{"compound": "amorphous In-Ga-Zn oxide (In:Ga:Zn = 1:2:1)", "system": "O atom (bonded to 1 In and 2 Ga; 3.17 Å from the defect) at interstitial H (charge -1; as a hydroxyl; nearest metals Zn at 2.2 Å, Ga at 2.2 Å, In at 2.7 Å, Zn at 2.8 Å and Ga at 3.1 Å)", "method": "LAK on r²SCAN geometries", "remark": "such values missed their lab check; a learned potential made the glass; metals trap two of the electrons, and in HSE06 such forms are almost never as stable as charge +1", "C_Q(¹⁷O) [MHz]": 5.62}
{"compound": "non-crystalline Ga2O3", "system": "O atom (bonded to 3 Ga; 2.77 Å from the defect) at an O vacancy holding one H (charge +1; as H on metal; the missing O was bonded to 3 Ga; nearest metals Ga at 2.0 Å, Ga at 2.0 Å, Ga at 2.2 Å, Ga at 3.1 Å and Ga at 3.3 Å)", "method": "LAK on r²SCAN geometries", "remark": "such values missed their lab check; a learned potential made the glass", "C_Q(¹⁷O) [MHz]": 5.22}